Calculated properties

According to DFT-LDA, ZrTi₂Co₃Cu₆ (Fmmm) (remark: doubtful: it includes the strain energy of another functional's geometry) has a formation energy of -0.21 eV per atom. At the DFT (PBEsol) level, a neutral vacancy on the Pb sublattice (VPb) in PbCd₂Te₃ (Pmn2₁) (supercell size: 24 atoms, reference: pure elements) shows a formation energy of 1.93 eV. At the DFT (PBEsol) level, N-site O (O_N) (site 2 of 3) in Nb₄VN₅ (P-6m2) (1 in every 20 substituted) shows a substitution energy of -1.09 eV. According to DFT (r2SCAN), the (10-10) SrPdIn surface (P-62m) (19.6 Å thin film) (remark: doubtful) has a density of states within about 0.2 eV of the Fermi level of 0.529 states/eV per atom. According to HISS, Mg2YPd4Al (R-3m) has a density of states within about 0.2 eV of the Fermi level of 0.312 states/eV per atom. At the DFT (r2SCAN) level, Sc9Hf6As2N10 (Cm) (far pair) shows a density of states within about 0.4 eV of the Fermi level of 0.315 states/eV per atom. At the PET-OMat-S (machine-learned potential) level, Al₂B₅N₇ (R3m) shows a bulk modulus of 284 GPa. At the DFT (PBEsol) level, SnPb₂TeO₄Br₂ (Amm2) shows a mean electronic relative permittivity of 6.637 and a long-wavelength refractive index (mean over directions) of 2.576. At the vdW-DF2 level, Ta substituting for W in WIr3 (Pm-3m) (1 in 8) shows a density of states within about 0.4 eV of the Fermi level of 0.741 states/eV per atom. At the DFT (r2SCAN) level, RhNiGe (F-43m) shows a bulk modulus of 184 GPa. At the hybrid DFT (HSE06) level, the (010) surface of YB2C (Pbam) (10.2 Å film) shows a calculated band gap of 0.00 eV. According to LDA (VWN), the (110) Ag₄Zn₅Al surface (P4/mmm) (7.9 Å thin film) (remark: doubtful: it includes the strain energy of another functional's geometry) has a surface energy of 1.27 J/m². At the hybrid DFT (HSE06) level, a neutral vacancy on the Ba sublattice (VBa) (site 3 of 3) in ordered BaSe₀.₂₅Te₀.₇₅ (Pmmm) (32 atoms per supercell) shows a calculated widest gap near the Fermi level of 2.117 eV and a largest spin moment on one atom of 0.274 μB. At the r²SCAN+D3(BJ)-ATM level, Ag substituting for Ti in Ti2Pd3 (C2/m) (1 in 12) shows a density of states within about 0.4 eV of the Fermi level of 0.697 states/eV per atom. According to OFR2, ZrTaSnSe₆ (Cm) has a density of states within about 0.2 eV of the Fermi level of 0.255 states/eV per atom. At the hybrid DFT (HSE06) level, a neutral S vacancy in AgAlGeS4 (I-4) (35-atom cell, from the pure elements) (remark: doubtful: it includes the strain energy of another functional's geometry) shows a formation energy of 2.27 eV. According to rev-vdW-DF2, Sb₂S₂Te (R-3m) has a calculated band gap of 0.69 eV. At the hybrid DFT (HSE06) level, Br-site Te (TeBr) in Cs₂NiBrCl₅ (I4mm) (1 in every 4 substituted) (remark: doubtful) shows a calculated widest gap near the Fermi level of 0.295 eV and a calculated gap between filled and empty levels of 0.295 eV. According to hybrid DFT (HSE06), the (010) Hf₂WIrO₈ surface (Cmm2) (10.2 Å thin film) has a density of states within about 0.2 eV of the Fermi level of 0.157 states/eV per atom. At the DFT (PBEsol) level, a neutral O vacancy (next to 2 Fe) in Pb2FeNbO6 (Amm2) (30-atom cell) (remark: not the ground state) shows a density of states within about 0.4 eV of the Fermi level of 0.288 states/eV per atom, a spin polarisation near the Fermi level of -62.19 % and a largest spin moment on one atom of 3.364 μB. According to DFT (r2SCAN), a neutral vacancy on the Pt sublattice (VPt) (next to 12 Pt) in CoPt₄ (I4/mmm) (25 atoms per supercell) has a density of states within about 0.4 eV of the Fermi level of 1.023 states/eV per atom, a spin polarisation near the Fermi level of -26.14 %, a net spin moment of the cell of 16.6 μB and a largest spin moment on one atom of 2.261 μB. At the DFT (PBEsol) level, Mn₄Co₈PbSb₃ (Pm-3m) shows a volume of 13.2 Å³ per atom. At the vdW-DF2 level, a neutral native Sr interstitial (Srᵢ) in Sr₃LaPd₄ (P4/mmm) (supercell size: 32 atoms, reference: pure elements) (remark: doubtful: it includes the strain energy of another functional's geometry) shows a formation energy of 4.88 eV. At the DFT (PBEsol) level, In-site Cd (CdIn) in Mg₂RuIn (P6₃/mmc) (1 in every 8 substituted) shows a substitution energy of 0.56 eV. According to hybrid DFT (HSE06), Br-site Cl (ClBr) in KIBr₂ (R-3m) (1 in every 14 substituted) has a calculated widest gap near the Fermi level of 3.063 eV and a calculated gap between filled and empty levels of 3.063 eV. According to DFT (r2SCAN), Hf₃IrAl₃Si₂ (P-62m) has a lattice constant a of 6.550 Å, a lattice constant c of 3.984 Å, a density of 9.703 g/cm³, a mean distance to the nearest neighbour of 2.623 Å and a shortest distance between two atoms of 2.539 Å. According to HISS, the (001) PtCuZn₃ surface (C2/c) (6.5 Å thin film) has a work function of 4.70 eV. At the DFT (PBEsol) level, Ti-site Ag (AgTi) in Ti₂InN MAX phase (1 in every 16 substituted) shows a substitution energy of 3.22 eV. At the DFT-LDA level, Ti₃Sn₆S₆P₂Se₁₀ (Cm) (far configuration) shows a density of states within about 0.4 eV of the Fermi level of 0.355 states/eV per atom. At the DFT (r2SCAN) level, Ru₂IrCo (P-6m2) shows a lattice constant a of 2.683 Å, a lattice constant c of 16.83 Å, a density of 14.35 g/cm³, a mean distance to the nearest neighbour of 2.596 Å and a shortest distance between two atoms of 2.548 Å. At the HSEsol level, K₂CuPbN₆O₁₂ (Fmmm) shows a largest spin moment on one atom of 0.662 μB. According to hybrid DFT (HSE06), Zr₄Cr₂Ti₅Mn (Amm2) has a density of states within about 0.4 eV of the Fermi level of 0.796 states/eV per atom.